scalar-relativistic r²SCAN predicts that an isolated neutral Li–Co atom pair (putative electronic ground state) has an energy of the next electron configuration found above the lowest (0.8 Å apart) of 0.86 eV, an energy of the next electron configuration found above the lowest (0.9 Å apart) of 0.23 eV, an energy of the next electron configuration found above the lowest (1 Å apart) of 0.37 eV, an energy of the next electron configuration found above the lowest (1.1 Å apart) of 0.93 eV, an energy of the next electron configuration found above the lowest (1.4 Å apart) of 0.86 eV and an energy of the next electron configuration found above the lowest (1.5 Å apart) of 0.56 eV.

transition-state theory on ωB97M-V//r²SCAN+rVV10 gives the reaction N-H* + SiMe3(NMe2) → N-SiMe3* + HNMe2 (SiMe3(NMe2) = (dimethylamino)trimethylsilane) on α-cristobalite SiO₂(101) slab terminated with NH₂ at 4.9 groups/nm² (1.63 nm² supercell, gas pressure 10 Pa) (remark: not checked against measurements; the slab has a lower form; the surface is metastable, as it has a lower form) a Arrhenius activation energy of desorption of the gaseous product (250 °C) of 0.32 eV and a log10 of the rate constant of desorption of the gaseous product in s⁻¹ (250 °C) of 12.9.

ωB97M-V//ωB97X-D3(BJ) gives the gas-phase dissociative electron attachment e⁻ + Zn(NMe2)2 → Zn(NMe2)⁻ + NMe2 (remark: not checked against measurements) a thermochemical threshold energy at 0 K of 1.55 eV.

DFT (PBEsol) gives Zr-substituted wurtzite Al₀.₇₅Sc₀.₂₅N (cation-site fraction 6.25%) with compensating cation vacancies (cation-site fraction 2.08%) ((0001) film, -3% biaxial strain, one Al₃₂Sc₁₂Zr₃N₄₈ SQS) (remark: the same calculation in HSE06 missed its lab check) a calculated band gap (counting any defect levels) of 2.30 eV.

PBEsol + Landauer transport gives an interstitial O atom at the 48.9° asymmetric Σ51 grain boundary (1 -4 0)/(-10 -2 7) of bcc Mo (121 sites prescreened with a machine-learned potential, this one at rank 2 from the most stable, 0.81 solute atoms per square nanometre) (remark: the same calculation in r2SCAN missed its lab check on pure metals' clean boundaries) a specific resistance added to the clean boundary's of 0.031 fΩ m², a specific resistance of 1.01 fΩ m², a mean electron reflection probability (incident from the (1 -4 0) grain) of 57.0 %, a mean electron reflection probability (incident from the (-10 -2 7) grain) of 54.8 % and a Landauer conductance per area of 0.5523 ×10¹⁵ S/m².

rev-vdW-DF2//r²SCAN+rVV10 gives the reaction MoCl5 → MoCl4* + Cl* at a full inhibitor layer of aniline (bound by aniline → C6H6N* + ½ H2; 1.9 per nm²) on bare Ru(0001) (1.57 nm² cell) (remark: not checked against measurements; an unconfirmed saddle; the inhibitors move aside, over an unknown barrier) a transition-state energy (relative to the separated reactants) of -3.82 eV and a shift of the transition-state energy by the inhibitor (inhibited less uninhibited surface, each at its best site) of 1.27 eV.

r²SCAN+rVV10 gives the 12-cation-layer free-standing (11-20) slab of hexagonal wurtzite AlN (P63mc) (clean slab) (remark: not checked against measurements) a mean cation Bader charge in cation layer 1 (counted from the surface, mean of both faces) of 2.35 e, a mean cation Bader charge in cation layer 2 (counted from the surface, mean of both faces) of 2.42 e, a mean cation Bader charge in cation layer 3 (counted from the surface, mean of both faces) of 2.41 e, a mean cation Bader charge in cation layer 4 (counted from the surface, mean of both faces) of 2.42 e, a mean cation Bader charge in cation layer 5 (counted from the surface, mean of both faces) of 2.42 e and a mean cation Bader charge in cation layer 6 (counted from the surface, mean of both faces) of 2.42 e.

r²SCAN+rVV10 gives tetragonal P42/nmc Hf₀.₅Zr₀.₅O₂ with Sc substituting 12.5% of the cation sites and charge-compensating vacancies on 3.12% of the O sites (epitaxially strained to the (111) plane of the polar phase at 0% biaxial strain, in its own lowest-energy orientation, single Hf₁₄Zr₁₄Sc₄O₆₂ SQS) a mean Bader charge of Sc of 2.12 e, a mean Bader charge of Hf of 2.74 e, a mean Bader charge of Zr of 2.69 e and a mean Bader charge of O of -1.36 e.

DFT (r2SCAN) gives Oᵢ–Hᵢ in alpha-aluminum oxide (energetically preferred configuration in each charge state) (remark: not checked against measurements) a relaxation volume (charge -1, Fermi level at the valence band top) of 12.9 Å³, a relaxation volume (charge -1, Fermi level at the conduction band bottom) of 4.9 Å³, a slope of the formation energy with tensile biaxial strain in the (001) plane (charge -1, Fermi level at the valence band top) of -351 meV/%, a slope of the formation energy with tensile strain under uniaxial stress along [100] (charge -1, Fermi level at the valence band top, minimum over orientations) of -217 meV/% and a slope of the formation energy with tensile strain under uniaxial stress along [100] (charge -1, Fermi level at the valence band top, maximum over orientations) of -77 meV/%.

HSE06 on r²SCAN geometries predicts that an In atom (with a share of the trapped electrons; neighbours O at 2.15, 2.19, 2.23 and 2.34 Å; nearest metal Zn at 2.61 Å; 3.88 Å from the defect) at interstitial H (charge -1; as a hydroxyl; nearest metals Zn at 2.3 Å, Zn at 2.6 Å, Zn at 2.6 Å, In at 2.7 Å and Ga at 3.0 Å) in amorphous phase of In-Ga-Zn-O with 5:1:3 cation stoichiometry (remark: such values missed their lab check, which had only other elements; a learned potential made the glass; it may ionize in a larger cell; metals trap two of the electrons, and in HSE06 such forms are almost never as stable as charge +1) has a quadrupole coupling C_Q of ¹¹⁵In of -194 MHz and a field-gradient asymmetry η of 0.14.

HSE06 ΔSCF on r²SCAN geometries gives a metal with a share of the trapped electrons at interstitial H (charge -1; with two electrons trapped on metals) in amorphous In-Ga-Zn oxide (In:Ga:Zn = 1:1:2) (remark: not checked against measurements; a learned potential made the glass; some sites may ionize in a larger cell; some sites aren't minima in HSE06; most sites include a lasting rearrangement of the glass; most sites are probably less stable than at charge +1) a scatter (1σ) of the core-level In 3d binding-energy shift (over 20 sites where that is In) of 0.32 eV.

scalar-relativistic PBE0 gives an isolated neutral Cl–Ag atom pair (lowest electronic state found, relative to the separated-atom limit) (remark: not checked against measurements) an interaction energy (0.6 Å apart) of 838.7 eV, an interaction energy (0.7 Å apart) of 506.4 eV, an interaction energy (0.8 Å apart) of 299.0 eV, an interaction energy (0.9 Å apart) of 179.1 eV, an interaction energy (1 Å apart) of 110.3 eV and an interaction energy (1.1 Å apart) of 69.60 eV.

a mean-field microkinetic model on r²SCAN+rVV10//rev-vdW-DF2 (worse than guessing on published processes) gives thermal ALD of RuAl on Al-terminated RuAl(100) from Ru(Me-amd)2(CO)2, then AlH(CH3)2 (doses: 10 Pa for 2 s then 100 Pa for 10 s, with 5 s purges, Me-amd: N,N'-dimethylacetamidinate) (remark: this model missed its lab check; depends on steps whose barriers are unknown; growth from the precursor alone may be false; the precursor already loosens a ligand as it lands; the model has no sink for the precursor's carbon, so any that stays limits growth; some by-products' volatility is assumed; no growth of RuAl, with solid C favoured; that may be false, as this functional puts deposition too far uphill) a net Al growth per cycle (200 °C) of 0.00 atoms/nm² and a net Ru growth per cycle (200 °C) of 0.00 atoms/nm².

rev-vdW-DF2 with HSE06 band edges predicts that F on P's site in zinc-blende InP (F-43m) (with the pure elements as reservoirs) (remark: not checked against measurements) has a formation energy with Fermi level in mid gap of -1.83 eV and a most stable charge with Fermi level in mid gap of 0.00 e.

HISS gives a near-interface Ga dangling bond with three N back-bonds at SiO₂ on both polar faces of GaN (0.7 Å into the GaN from interface 1, the Ga face, (0001), of GaN against SiO2, total charge 0, reaction: among the atoms of Ga• + HF, a step that breaks Ga-O, Ga-F, Ga-O and O-H and forms Ga-F and H-H) (remark: one path at one site in one model; a more direct path may be much lower; an end point may not be fully relaxed; may include a change elsewhere in the stack; more than one step, with one saddle converged; not checked against measurements) a reverse barrier of 0.94 eV.

DFT (PBEsol) gives the band of the bend of NH bonded to Hf and Si (one mode per cell) at the reacting site after the step N-H* + HfCp(NMe2)3 → N-Hf(C5H5)(NMe2)2* + HNMe2 on β-Si₃N₄(0001) surface terminated with 6.0 NH₂ and 6.0 NH per nm² (1.5 nm² supercell) (remark: not checked against measurements; the product may have lower forms) an infrared intensity (per cell, field normal to the surface) of 72 km/mol.